First-principles data

Cu2AlBSe4 (I-4), (100) surface, 5.4 Å film | HISS+SOC (remark: doubtful: the cells may differ in a second way, such as a distortion that only some of them made, so their differences needn't come from the stated change) | ionization energy 6.4 eV
ZnTa2O6 (Imm2), (100) surface, 5.6 Å film | r2SCAN+rVV10 | ionization energy 7.1 eV